Relaxed structures from a DFT study of the reaction O-AlEt2* + O3 → O-AlEt(CH2CH2-OOOH)* (oxidant's insertion; following O-H* + AlEt3 → O-AlEt2* + C2H6; the grafted Al is bonded to one O and one OH of the surface) on hydroxylated α-Al2O3(0001), with 15.3 bridging OH per nm²

They can include metastable forms and reference structures, such as a clean host or a free molecule. Learned potentials proposed many of the starting structures, and made any amorphous part.

A slab (Al50C4H30O87), relaxed in r2SCAN+rVV10 with the first 35 atoms held:
171
Lattice="12.5758 0 0 -6.2879 10.891 0 0 0 25" pbc="T T F"
Al 0.001 0 6
Al 8.085 1.556 6
Al 3.594 3.112 6
Al -0.897 4.668 6
Al 7.187 6.224 6
Al 2.696 7.78 6
Al -1.796 9.335 6
O 11.002 0.59 6.137
O 1.299 1.069 6.137
O 3.871 1.453 6.137
O 6.511 2.146 6.137
O 9.383 2.625 6.137
O -0.621 3.009 6.137
O 2.019 3.702 6.137
O 4.892 4.181 6.137
O 7.464 4.565 6.137
O -2.472 5.258 6.137
O 0.401 5.737 6.137
O 2.972 6.121 6.137
O 5.612 6.814 6.137
O -4.091 7.293 6.137
O -1.519 7.677 6.137
O 1.121 8.369 6.137
O 3.994 8.848 6.137
O 6.565 9.233 6.137
O -3.37 9.925 6.137
O -0.498 10.404 6.137
O 2.074 10.788 6.137
Al 5.39 1.038 7.002
Al 0.899 2.594 7.002
Al 8.984 4.149 7.002
Al 4.492 5.705 7.002
Al 0.001 7.261 7.002
Al -4.49 8.817 7.002
Al 3.594 10.373 7.002
Al 2.695 0.516 7.283
Al 10.778 2.072 7.281
Al 6.291 3.629 7.28
Al 1.797 5.191 7.278
Al -2.695 6.745 7.28
Al 5.391 8.299 7.279
Al 0.898 9.854 7.283
O 4.271 0.069 8.288
O 6.784 0.558 8.281
O 9.596 0.933 8.281
O -0.218 1.625 8.288
O 2.294 2.119 8.286
O 5.105 2.488 8.28
O 7.871 3.173 8.282
O 10.388 3.662 8.281
O 0.611 4.043 8.284
O 3.376 4.73 8.278
O 5.894 5.223 8.276
O 8.703 5.596 8.276
O -1.112 6.289 8.279
O 1.399 6.782 8.279
O 4.214 7.158 8.268
O 6.972 7.843 8.278
O -3.095 8.34 8.274
O -0.287 8.715 8.277
O 2.48 9.405 8.276
O 4.992 9.896 8.276
O -4.778 10.271 8.279
Al 3.599 3.113 9.142
Al -0.904 4.671 9.142
Al 8.083 1.548 9.159
Al 7.197 6.221 9.152
Al 2.702 7.791 9.152
Al -1.8 9.331 9.163
Al 6.283 10.887 9.153
Al 5.383 1.032 9.621
Al 0.892 2.59 9.608
Al 8.979 4.137 9.614
Al 4.515 5.71 9.592
Al -0.004 7.278 9.614
Al -4.497 8.813 9.61
Al 3.583 10.372 9.618
O 3.004 6.363 10.416
O -1.536 7.895 10.446
O 8.354 0.122 10.469
O 11.182 0.475 10.473
O 1.1 0.964 10.474
O 3.844 1.691 10.471
O 6.688 2.035 10.468
O 9.202 2.515 10.476
O -0.595 3.225 10.514
O 2.173 3.614 10.489
O 4.698 4.077 10.461
O 7.463 4.781 10.463
O -2.283 5.129 10.451
O 0.22 5.615 10.466
O 5.809 6.693 10.456
O 8.3 7.181 10.458
O 1.312 8.264 10.454
O 3.808 8.745 10.462
O 6.555 9.448 10.459
O -3.195 9.811 10.465
O -0.698 10.297 10.479
Al 1.848 5.278 11.281
Al 2.678 0.512 11.373
Al 10.78 2.058 11.411
Al 6.289 3.625 11.393
Al -2.701 6.74 11.378
Al 5.386 8.273 11.386
Al 0.891 9.85 11.414
Al 8.061 1.569 11.736
Al 3.573 3.146 11.708
Al -0.923 4.673 11.709
Al 7.17 6.232 11.727
Al 6.24 10.859 11.727
Al 2.673 7.805 11.751
Al -1.832 9.359 11.751
O 4.23 7.299 12.543
O 4.022 0.023 12.614
O 6.916 0.458 12.594
O 9.605 1.1 12.58
O 2.347 2.091 12.616
O 5.088 2.658 12.568
O 7.653 3.094 12.63
O -2.022 3.548 12.615
O 3.145 4.668 12.595
O 6.033 5.105 12.603
O 8.712 5.757 12.567
O -1.323 6.201 12.555
O 1.604 6.64 12.565
H -0.62 6.867 12.577
O 6.771 7.755 12.614
O -2.941 8.213 12.617
H 7.536 8.353 12.64
O -0.287 8.917 12.554
O 2.266 9.325 12.63
O 5.117 9.744 12.601
O -4.771 10.452 12.552
H 4.793 0.614 12.654
O -0.436 1.482 12.662
H 0.425 1.918 12.676
H 8.392 3.725 12.659
H 3.87 5.317 12.658
H 3.018 9.94 12.667
H 1.052 3.52 12.946
O 0.586 4.372 12.864
H 6.404 4.835 13.447
H -0.071 8.602 13.438
H 7.179 0.143 13.461
H 9.754 1.338 13.495
H 2.699 1.812 13.468
H 5.274 2.87 13.482
H -1.674 3.311 13.477
H 8.903 6.021 13.469
H 4.414 7.514 13.464
H -2.589 7.95 13.478
H 5.424 9.449 13.463
H -4.543 10.537 13.476
Al 1.284 5.71 13.994
O 0.148 6.996 14.683
H 3.546 3.495 14.88
H 2.638 8.325 15.187
O -2.022 7.095 15.313
H 1.999 2.806 15.37
O -0.942 6.455 15.491
H 4.812 7.003 15.502
C 2.743 3.572 15.617
C 2.123 4.971 15.608
C 4.743 8.084 15.558
H 3.486 9.818 15.594
H 5.678 8.62 15.663
C 3.441 8.746 15.798
H 2.873 5.699 15.946
H 1.346 5.027 16.383
H 3.16 3.3 16.591
H 3.122 8.629 16.845

A slab (Al50C4H30O87), relaxed in r2SCAN+rVV10 with the first 35 atoms held:
171
Lattice="12.5758 0 0 -6.2879 10.891 0 0 0 25" pbc="T T F"
Al 0.001 0 6
Al 8.085 1.556 6
Al 3.594 3.112 6
Al -0.897 4.668 6
Al 7.187 6.224 6
Al 2.696 7.78 6
Al -1.796 9.335 6
O 11.002 0.59 6.137
O 1.299 1.069 6.137
O 3.871 1.453 6.137
O 6.511 2.146 6.137
O 9.383 2.625 6.137
O -0.621 3.009 6.137
O 2.019 3.702 6.137
O 4.892 4.181 6.137
O 7.464 4.565 6.137
O -2.472 5.258 6.137
O 0.401 5.737 6.137
O 2.972 6.121 6.137
O 5.612 6.814 6.137
O -4.091 7.293 6.137
O -1.519 7.677 6.137
O 1.121 8.369 6.137
O 3.994 8.848 6.137
O 6.565 9.233 6.137
O -3.37 9.925 6.137
O -0.498 10.404 6.137
O 2.074 10.788 6.137
Al 5.39 1.038 7.002
Al 0.899 2.594 7.002
Al 8.984 4.149 7.002
Al 4.492 5.705 7.002
Al 0.001 7.261 7.002
Al -4.49 8.817 7.002
Al 3.594 10.373 7.002
Al 2.694 0.52 7.28
Al 10.781 2.076 7.285
Al 6.289 3.63 7.281
Al 1.797 5.184 7.282
Al -2.694 6.741 7.281
Al 5.394 8.3 7.279
Al 0.897 9.856 7.277
O 4.273 0.066 8.273
O 6.792 0.557 8.279
O 9.595 0.929 8.288
O -0.218 1.625 8.283
O 2.296 2.119 8.28
O 5.106 2.488 8.28
O 7.87 3.173 8.283
O 10.384 3.668 8.283
O 0.615 4.049 8.283
O 3.379 4.733 8.28
O 5.892 5.224 8.274
O 8.701 5.597 8.277
O -1.111 6.288 8.281
O 1.398 6.785 8.276
O 4.21 7.156 8.278
O 6.971 7.844 8.278
O -3.094 8.338 8.271
O -0.28 8.712 8.278
O 2.48 9.402 8.275
O 4.992 9.895 8.283
O -4.777 10.269 8.276
Al 7.191 6.217 9.149
Al 2.696 7.78 9.115
Al -1.8 9.333 9.138
Al 0.005 0.006 9.155
Al 8.083 1.554 9.159
Al 3.589 3.114 9.158
Al -0.894 4.669 9.159
Al 5.38 1.045 9.605
Al 0.902 2.606 9.624
Al 8.985 4.14 9.616
Al 4.496 5.693 9.611
Al -0.003 7.261 9.618
Al -4.496 8.814 9.607
Al 3.597 10.375 9.615
O 2.959 6.327 10.449
O -1.533 7.899 10.444
O -0.7 10.302 10.442
O 8.366 0.086 10.492
O 11.187 0.477 10.477
O 1.108 0.966 10.467
O 3.863 1.677 10.459
O 6.702 2.014 10.473
O 9.2 2.504 10.474
O -0.616 3.238 10.478
O 2.199 3.6 10.486
O 4.714 4.069 10.464
O 7.466 4.776 10.465
O -2.285 5.141 10.467
O 0.222 5.65 10.487
O 5.809 6.695 10.45
O 8.301 7.182 10.46
O 1.321 8.277 10.468
O 3.808 8.742 10.469
O 6.565 9.458 10.461
O -3.196 9.815 10.457
Al 2.688 0.521 11.388
Al 10.787 2.075 11.405
Al 6.296 3.613 11.393
Al -2.696 6.737 11.384
Al 5.42 8.297 11.376
Al 0.85 9.853 11.355
Al 1.795 5.21 11.483
Al 2.723 7.729 11.632
Al 12.55 0.021 11.734
Al 8.077 1.551 11.743
Al 3.571 3.13 11.722
Al -0.916 4.693 11.73
Al 7.169 6.23 11.72
Al -1.845 9.353 11.7
O 4.274 7.301 12.491
O -0.292 8.889 12.51
O 6.972 0.387 12.599
H 4.806 0.605 12.64
O 9.618 1.085 12.587
O -0.415 1.545 12.638
O 2.437 1.999 12.603
O 5.115 2.636 12.564
O 7.663 3.075 12.634
O -2.042 3.557 12.617
O 0.613 4.275 12.62
O 3.186 4.635 12.632
O 6.049 5.097 12.614
O 8.709 5.76 12.564
O -1.331 6.219 12.623
H -0.584 6.84 12.628
O 6.78 7.76 12.618
O -2.951 8.222 12.603
H 7.545 8.359 12.649
O 5.134 9.769 12.616
O -4.771 10.431 12.565
O -2.227 10.872 12.613
H 0.347 2.149 12.673
H 8.418 3.687 12.665
H 3.925 5.261 12.673
O 1.641 6.738 12.717
O 2.313 9.161 12.816
H 3.071 9.777 12.897
H -1.649 3.282 13.45
H 6.445 4.817 13.443
H 4.489 7.381 13.42
H -2.566 7.956 13.442
H 5.527 9.463 13.438
H 7.201 0.148 13.502
H 9.767 1.347 13.495
H 2.797 1.729 13.45
H 5.274 2.893 13.473
H 0.738 4.676 13.486
H 8.88 6.01 13.471
H -0.241 9.03 13.466
H -4.59 10.657 13.477
Al 1.889 7.797 14.084
H 4.512 5.927 14.788
H 2.035 3.653 15.014
O 0.347 8.269 14.953
H -0.454 5.139 15.228
H 0.508 2.842 15.33
H 4.065 8.426 15.257
C 3.307 7.651 15.454
O 1.234 10.293 15.55
C 1.167 3.635 15.691
C 0.487 4.953 15.733
C 4.011 6.304 15.684
H 3.298 5.53 15.974
O 0.601 9.29 15.99
H 0.908 5.776 16.296
H 2.858 7.97 16.403
H 4.765 6.366 16.474
H 1.55 3.35 16.675

A slab (Al50C4H30O87), relaxed in r2SCAN+rVV10 with the first 35 atoms held:
171
Lattice="12.5758 0 0 -6.2879 10.891 0 0 0 25" pbc="T T F"
Al 0.001 0 6
Al 8.085 1.556 6
Al 3.594 3.112 6
Al -0.897 4.668 6
Al 7.187 6.224 6
Al 2.696 7.78 6
Al -1.796 9.335 6
O 11.002 0.59 6.137
O 1.299 1.069 6.137
O 3.871 1.453 6.137
O 6.511 2.146 6.137
O 9.383 2.625 6.137
O -0.621 3.009 6.137
O 2.019 3.702 6.137
O 4.892 4.181 6.137
O 7.464 4.565 6.137
O -2.472 5.258 6.137
O 0.401 5.737 6.137
O 2.972 6.121 6.137
O 5.612 6.814 6.137
O -4.091 7.293 6.137
O -1.519 7.677 6.137
O 1.121 8.369 6.137
O 3.994 8.848 6.137
O 6.565 9.233 6.137
O -3.37 9.925 6.137
O -0.498 10.404 6.137
O 2.074 10.788 6.137
Al 5.39 1.038 7.002
Al 0.899 2.594 7.002
Al 8.984 4.149 7.002
Al 4.492 5.705 7.002
Al 0.001 7.261 7.002
Al -4.49 8.817 7.002
Al 3.594 10.373 7.002
Al 2.694 0.52 7.28
Al 10.781 2.075 7.285
Al 6.289 3.631 7.281
Al 1.797 5.184 7.282
Al -2.694 6.741 7.281
Al 5.394 8.299 7.279
Al 0.897 9.856 7.277
O 4.273 0.067 8.273
O 6.792 0.557 8.279
O 9.594 0.929 8.287
O -0.217 1.625 8.281
O 2.296 2.119 8.279
O 5.106 2.488 8.281
O 7.869 3.174 8.283
O 10.383 3.669 8.282
O 0.615 4.049 8.283
O 3.379 4.733 8.28
O 5.892 5.224 8.275
O 8.701 5.598 8.278
O -1.111 6.287 8.282
O 1.398 6.785 8.277
O 4.21 7.156 8.278
O 6.971 7.844 8.278
O -3.094 8.338 8.271
O -0.28 8.712 8.278
O 2.48 9.402 8.275
O 4.992 9.894 8.282
O -4.777 10.269 8.276
Al 7.191 6.218 9.15
Al 2.696 7.78 9.117
Al -1.8 9.333 9.138
Al 0.005 0.007 9.153
Al 8.084 1.554 9.158
Al 3.588 3.114 9.158
Al -0.894 4.667 9.159
Al 5.38 1.047 9.605
Al 0.903 2.606 9.624
Al 8.985 4.141 9.616
Al 4.495 5.694 9.612
Al -0.002 7.26 9.618
Al -4.496 8.814 9.607
Al 3.598 10.373 9.615
O 2.957 6.325 10.449
O -1.532 7.899 10.446
O -0.7 10.304 10.442
O 8.367 0.086 10.491
O 11.187 0.479 10.47
O 1.109 0.966 10.466
O 3.864 1.677 10.46
O 6.702 2.014 10.474
O 9.199 2.505 10.473
O -0.619 3.238 10.474
O 2.201 3.601 10.485
O 4.714 4.07 10.466
O 7.467 4.777 10.466
O -2.285 5.142 10.468
O 0.221 5.648 10.491
O 5.81 6.695 10.451
O 8.302 7.183 10.46
O 1.321 8.278 10.467
O 3.807 8.739 10.467
O 6.564 9.457 10.459
O -3.196 9.815 10.457
Al 2.689 0.521 11.389
Al 10.786 2.073 11.402
Al 6.296 3.615 11.393
Al -2.695 6.738 11.385
Al 5.418 8.296 11.381
Al 0.851 9.854 11.352
Al 1.795 5.213 11.486
Al 2.721 7.728 11.635
Al 12.55 0.019 11.729
Al 8.077 1.552 11.742
Al 3.57 3.132 11.723
Al -0.917 4.69 11.73
Al 7.17 6.232 11.72
Al -1.843 9.353 11.7
O 4.271 7.293 12.492
O -0.29 8.891 12.51
O 6.978 0.385 12.606
H 4.806 0.605 12.642
O 9.617 1.087 12.586
O -0.417 1.541 12.633
O 2.439 1.998 12.604
O 5.116 2.637 12.565
O 7.663 3.076 12.634
O -2.042 3.556 12.617
O 0.616 4.252 12.604
O 3.182 4.636 12.64
O 6.051 5.099 12.616
O 8.711 5.761 12.566
O -1.324 6.218 12.626
H -0.575 6.837 12.619
O 6.778 7.761 12.618
O -2.947 8.221 12.604
O 5.121 9.775 12.594
O -4.773 10.43 12.564
O -2.225 10.872 12.614
H 0.343 2.147 12.668
H 8.419 3.687 12.664
H 3.921 5.263 12.683
O 1.634 6.743 12.718
H 7.536 8.369 12.653
O 2.323 9.159 12.817
H 3.084 9.773 12.891
H -1.651 3.281 13.45
H 6.452 4.814 13.441
H 4.479 7.349 13.424
H -2.556 7.958 13.442
H 7.249 0.145 13.497
H 9.766 1.354 13.493
H 2.802 1.729 13.451
H 5.274 2.897 13.472
H 0.767 4.568 13.495
H 8.877 6.022 13.472
H -0.239 9.068 13.462
H 5.453 9.499 13.452
H -4.601 10.659 13.476
Al 1.882 7.805 14.091
H 5.272 8.209 14.937
H -0.156 5.633 14.984
O 0.359 8.377 14.957
H 1.56 4.942 15.26
H 3.587 6.508 15.483
C 3.246 7.552 15.504
H 4.214 9.527 15.457
C 0.681 5.446 15.649
C 4.469 8.478 15.633
O 1.486 10.276 15.564
O 0.671 9.395 15.975
H 2.666 7.629 16.432
H 4.92 8.42 16.628
C 0.567 5.769 17.087
H 0.207 6.794 17.23
H -0.162 5.119 17.59
H 1.517 5.661 17.61

A slab (Al50C4H30O84), relaxed in r2SCAN+rVV10 with the first 35 atoms held:
168
Lattice="12.5758 0 0 -6.2879 10.891 0 0 0 25" pbc="T T F"
Al 0.001 0 6
Al 8.085 1.556 6
Al 3.594 3.112 6
Al -0.897 4.668 6
Al 7.187 6.224 6
Al 2.696 7.78 6
Al -1.796 9.335 6
O 11.002 0.59 6.137
O 1.299 1.069 6.137
O 3.871 1.453 6.137
O 6.511 2.146 6.137
O 9.383 2.625 6.137
O -0.621 3.009 6.137
O 2.019 3.702 6.137
O 4.892 4.181 6.137
O 7.464 4.565 6.137
O -2.472 5.258 6.137
O 0.401 5.737 6.137
O 2.972 6.121 6.137
O 5.612 6.814 6.137
O -4.091 7.293 6.137
O -1.519 7.677 6.137
O 1.121 8.369 6.137
O 3.994 8.848 6.137
O 6.565 9.233 6.137
O -3.37 9.925 6.137
O -0.498 10.404 6.137
O 2.074 10.788 6.137
Al 5.39 1.038 7.002
Al 0.899 2.594 7.002
Al 8.984 4.149 7.002
Al 4.492 5.705 7.002
Al 0.001 7.261 7.002
Al -4.49 8.817 7.002
Al 3.594 10.373 7.002
Al 2.695 0.519 7.283
Al 10.78 2.073 7.28
Al 6.29 3.63 7.281
Al 1.798 5.189 7.281
Al -2.695 6.743 7.278
Al 5.39 8.299 7.282
Al 0.9 9.854 7.28
O 4.275 0.068 8.283
O 6.788 0.558 8.277
O 9.598 0.932 8.277
O -0.213 1.622 8.279
O 2.298 2.122 8.289
O 5.108 2.491 8.285
O 7.868 3.175 8.281
O 10.379 3.669 8.272
O 0.62 4.046 8.284
O 3.379 4.728 8.284
O 5.89 5.221 8.281
O 8.697 5.599 8.277
O -1.119 6.29 8.272
O 1.4 6.784 8.277
O 4.208 7.152 8.279
O 6.972 7.845 8.278
O -3.092 8.34 8.276
O -0.285 8.713 8.279
O 2.476 9.399 8.278
O 4.994 9.894 8.276
O -4.773 10.271 8.279
Al -0.906 4.666 9.138
Al 7.189 6.223 9.149
Al 0.002 0 9.152
Al 8.088 1.549 9.152
Al 3.601 3.112 9.156
Al 2.698 7.781 9.162
Al -1.799 9.335 9.154
Al 5.39 1.032 9.614
Al 0.899 2.597 9.617
Al 8.976 4.144 9.611
Al 4.495 5.707 9.611
Al -0.009 7.274 9.6
Al -4.492 8.816 9.612
Al 3.592 10.367 9.613
O -0.631 3.229 10.446
O 0.19 5.641 10.438
O 8.361 0.115 10.462
O 11.19 0.476 10.463
O 1.119 0.97 10.471
O 3.866 1.677 10.465
O 6.698 2.028 10.465
O 9.196 2.515 10.465
O 2.217 3.613 10.504
O 4.697 4.083 10.501
O 7.46 4.784 10.466
O -2.295 5.14 10.461
O 2.97 6.321 10.458
O 5.808 6.701 10.453
O 8.303 7.185 10.463
O -1.525 7.898 10.459
O 1.306 8.238 10.473
O 3.801 8.736 10.455
O 6.568 9.461 10.458
O -3.184 9.81 10.469
O -0.68 10.293 10.469
Al 1.738 5.231 11.327
Al 2.7 0.506 11.394
Al 10.78 2.066 11.386
Al 6.303 3.618 11.384
Al -2.691 6.735 11.388
Al 5.391 8.307 11.375
Al 0.911 9.838 11.388
Al 12.558 0.022 11.728
Al 8.066 1.565 11.726
Al 3.577 3.105 11.736
Al -0.928 4.672 11.704
Al 7.165 6.25 11.718
Al -1.808 9.344 11.726
Al 2.664 7.756 11.76
O 0.64 4.195 12.506
O 4.259 7.338 12.508
O 6.943 0.43 12.612
H 4.834 0.583 12.647
O 9.608 1.096 12.563
O -0.42 1.546 12.622
O 2.457 1.994 12.622
H 0.324 2.171 12.64
O 5.135 2.63 12.551
O 7.662 3.094 12.625
O -2.043 3.55 12.605
O 6.025 5.112 12.609
O 8.702 5.761 12.565
O -1.311 6.192 12.616
O 6.769 7.769 12.619
O -2.935 8.213 12.61
O -0.263 8.853 12.562
O 2.273 9.304 12.623
O 5.135 9.79 12.596
H 3.042 9.899 12.644
O -4.764 10.434 12.569
O -2.212 10.866 12.627
H 8.419 3.704 12.652
H 4.198 5.087 12.71
O 1.69 6.556 12.682
H -0.559 6.807 12.656
H 7.524 8.38 12.652
O 3.335 4.615 12.832
H 7.335 0.14 13.439
H -1.666 3.275 13.444
H 0.675 4.455 13.441
H 6.401 4.837 13.449
H 4.457 7.435 13.44
H -2.555 7.935 13.447
H 5.47 9.493 13.445
H 9.789 1.319 13.476
H 2.828 1.709 13.461
H 5.332 2.802 13.471
H 8.875 6.007 13.473
H -0.077 9.072 13.474
H -4.603 10.669 13.482
Al 2.437 5.726 14.065
H 1.302 2.691 14.911
H 4.807 6.53 14.981
H 3.378 8.676 14.972
H 0.053 4.881 15.059
C 1.124 4.83 15.302
C 3.76 6.54 15.317
C 1.487 3.398 15.725
C 3.385 7.954 15.795
H 2.548 3.315 15.987
H 1.209 5.485 16.181
H 3.762 5.873 16.191
H 2.375 7.971 16.217
H 0.92 3.048 16.592
H 4.057 8.337 16.569

A slab (Al50C4H30O87), relaxed in r2SCAN+rVV10 with the first 35 atoms held:
171
Lattice="12.5758 0 0 -6.2879 10.891 0 0 0 25" pbc="T T F"
Al 0.001 0 6
Al 8.085 1.556 6
Al 3.594 3.112 6
Al -0.897 4.668 6
Al 7.187 6.224 6
Al 2.696 7.78 6
Al -1.796 9.335 6
O 11.002 0.59 6.137
O 1.299 1.069 6.137
O 3.871 1.453 6.137
O 6.511 2.146 6.137
O 9.383 2.625 6.137
O -0.621 3.009 6.137
O 2.019 3.702 6.137
O 4.892 4.181 6.137
O 7.464 4.565 6.137
O -2.472 5.258 6.137
O 0.401 5.737 6.137
O 2.972 6.121 6.137
O 5.612 6.814 6.137
O -4.091 7.293 6.137
O -1.519 7.677 6.137
O 1.121 8.369 6.137
O 3.994 8.848 6.137
O 6.565 9.233 6.137
O -3.37 9.925 6.137
O -0.498 10.404 6.137
O 2.074 10.788 6.137
Al 5.39 1.038 7.002
Al 0.899 2.594 7.002
Al 8.984 4.149 7.002
Al 4.492 5.705 7.002
Al 0.001 7.261 7.002
Al -4.49 8.817 7.002
Al 3.594 10.373 7.002
Al 2.694 0.519 7.283
Al 10.78 2.074 7.281
Al 6.289 3.63 7.281
Al 1.798 5.187 7.281
Al -2.695 6.742 7.279
Al 5.391 8.299 7.28
Al 0.899 9.855 7.28
O 4.275 0.066 8.283
O 6.788 0.558 8.28
O 9.595 0.931 8.281
O -0.214 1.621 8.278
O 2.298 2.118 8.285
O 5.106 2.49 8.285
O 7.867 3.175 8.281
O 10.38 3.669 8.275
O 0.619 4.046 8.28
O 3.38 4.729 8.281
O 5.89 5.223 8.281
O 8.698 5.599 8.277
O -1.116 6.29 8.275
O 1.4 6.786 8.277
O 4.21 7.155 8.274
O 6.971 7.844 8.279
O -3.092 8.338 8.277
O -0.284 8.713 8.281
O 2.476 9.401 8.277
O 4.992 9.894 8.276
O -4.774 10.269 8.279
Al -0.9 4.667 9.145
Al 2.701 7.782 9.142
Al 0.001 0.001 9.153
Al 8.085 1.553 9.153
Al 3.594 3.112 9.156
Al 7.19 6.222 9.151
Al -1.799 9.333 9.151
Al 5.385 1.036 9.614
Al 0.898 2.596 9.618
Al 8.979 4.146 9.613
Al 4.497 5.702 9.607
Al -0.005 7.266 9.608
Al -4.495 8.816 9.613
Al 3.593 10.371 9.612
O 0.205 5.639 10.449
O 2.975 6.326 10.448
O 8.361 0.108 10.476
O 11.187 0.479 10.461
O 1.115 0.965 10.469
O 3.864 1.675 10.468
O 6.695 2.028 10.469
O 9.194 2.514 10.467
O -0.629 3.23 10.45
O 2.21 3.604 10.489
O 4.696 4.079 10.491
O 7.46 4.784 10.465
O -2.29 5.142 10.463
O 5.801 6.701 10.46
O 8.303 7.184 10.464
O -1.52 7.9 10.463
O 1.305 8.254 10.477
O 3.798 8.738 10.455
O 6.562 9.457 10.461
O -3.186 9.809 10.468
O -0.683 10.297 10.469
Al 2.694 0.507 11.398
Al 10.782 2.069 11.39
Al 6.294 3.623 11.39
Al 1.765 5.215 11.377
Al -2.688 6.734 11.391
Al 5.392 8.299 11.384
Al 0.895 9.846 11.386
Al 12.553 0.019 11.728
Al 8.067 1.572 11.726
Al 3.564 3.111 11.731
Al -0.919 4.676 11.711
Al 7.168 6.248 11.721
Al 2.677 7.74 11.703
Al -1.816 9.345 11.721
O 0.632 4.204 12.53
O 4.241 7.339 12.547
O 6.945 0.431 12.61
H 4.817 0.597 12.647
O 9.603 1.096 12.572
O -0.424 1.542 12.622
O 2.443 1.994 12.614
H 0.32 2.168 12.65
O 5.114 2.648 12.567
O 7.657 3.093 12.629
O -2.044 3.552 12.604
H 4.091 5.15 12.632
O 6.026 5.114 12.598
O 8.705 5.761 12.566
O -1.312 6.196 12.619
O 6.768 7.768 12.62
O -2.936 8.214 12.611
O -0.268 8.875 12.582
O 5.116 9.79 12.582
O -4.77 10.429 12.567
O -2.217 10.866 12.627
H 8.409 3.709 12.658
O 3.244 4.655 12.729
O 1.687 6.594 12.668
H -0.552 6.8 12.671
H 7.514 8.39 12.653
O 2.299 9.291 12.658
H 3.069 9.895 12.655
H -1.663 3.289 13.446
H 0.702 4.505 13.45
H 6.379 4.846 13.45
H 4.37 7.707 13.429
H -2.555 7.934 13.447
H 7.301 0.196 13.468
H 9.782 1.346 13.479
H 2.788 1.733 13.471
H 5.294 2.853 13.484
H 8.885 5.995 13.476
H -0.177 9.165 13.49
H 5.363 9.55 13.479
H -4.61 10.652 13.484
H 2.149 8.54 14.03
Al 2.452 5.902 14.149
O 2.145 7.893 14.822
H 1.194 2.837 14.858
H 4.707 4.986 15.046
H 0.032 5.083 15.036
H 5.887 7.002 15.011
O 4.415 8.296 15.164
C 1.093 4.976 15.307
C 4.081 5.828 15.36
C 4.975 7.018 15.617
C 1.388 3.518 15.693
O 3.119 8.477 15.728
H 2.439 3.386 15.973
H 1.181 5.599 16.209
H 3.635 5.518 16.312
H 0.788 3.167 16.539
H 5.242 7.161 16.667
